First-principles data

Within r²SCAN, Pt3Ge (space group #12) is found to have an E_f of -0.32 eV atom⁻¹.